Calculated properties

| Crystal | Space group | System | Method | Result |
|---|---|---|---|---|
| Ir2NbO8Ru | Cmm2, No. 35 | - | DFT (PBEsol) | longest distance from Ir to its first shell of neighbours 2.068 Å |
| B2FeIr2Mo | Pmn2_1, No. 31 | -1% (010) biaxial strain | DFT (PBEsol) | longest distance from Ir to its first shell of neighbours 2.301 Å; strain normal to the (010) plane 1.332 % |
| Ir5Ru3 | Amm2, No. 38 | +2.4% (001) biaxial strain | r2SCAN meta-GGA | longest distance from Ir to its first shell of neighbours 2.803 Å; strain normal to the (001) plane -1.587 % |
| Ir5PtW6 | Pmm2, No. 25 | pressure: 2.5 GPa | r2SCAN meta-GGA | longest distance from Ir to its first shell of neighbours 2.811 Å; change in volume -0.699 % |
| IrNa4O6Ru | C2, No. 5 | +0.5% [100] uniaxial strain | DFT (PBEsol) | longest distance from Ir to its first shell of neighbours 2.056 Å; mean transverse strain -0.142 % |
| IrMoO5 | Amm2, No. 38 | +0.8% (001) biaxial strain | DFT (PBEsol) | longest distance from Ir to its first shell of neighbours 2.046 Å; strain normal to the (001) plane -0.320 % |
| Al8Cu3Ir | C222, No. 21 | -1.5% (010) biaxial strain | r2SCAN meta-GGA | longest distance from Ir to its first shell of neighbours 2.571 Å; strain normal to the (010) plane 1.145 % |
| IrPtSi2 | P2_1/m, No. 11 | -1% (010) biaxial strain | DFT (PBE) | longest distance from Ir to its first shell of neighbours 3.014 Å; strain normal to the (010) plane 0.934 % |
| Ir2PtNiSi4 | Pm | -2% biaxial strain in the (100) plane | r2SCAN meta-GGA | longest distance from Ir to its first shell of neighbours 2.878 Å; strain normal to the (100) plane 1.470 % |
| Na2IrO3 | C2/m | +2.4% uniaxial strain along [010] | DFT (PBEsol) | longest distance from Ir to its first shell of neighbours 2.048 Å; mean transverse strain -0.715 % |
| CuIrMo2 | Pmm2, No. 25 | pressure: 8 GPa | DFT (PBEsol) | longest distance from Ir to its first shell of neighbours 2.768 Å; change in volume -2.618 % |
| AgCuInIr | Pmmm, No. 47 | - | r2SCAN meta-GGA | longest distance from Ir to its first shell of neighbours 2.864 Å |